Simulation summary

PBEsol on HSE06 geometries predicts that the complex formed by substitutional Al on the Si site and antisite Si on the C sublattice (Al_Si–Si_C) in 4H-SiC (P6₃mc) (4H polytype, charge 0, spin 1/2, on the quasi-cubic site of C and the quasi-cubic site of Si, about C3v symmetry, nucleus: Si with 3 Si at 2.16 to 2.17 Å and 1 Al at 2.36 Å, part of the defect and with the most spin) (remark: the isotropic part lacks core polarization) has a ²⁹Si Fermi contact term of -120 MHz and an anisotropic part b of the silicon-29 hyperfine interaction (where A∥ = a + 2b) of -52.9 MHz.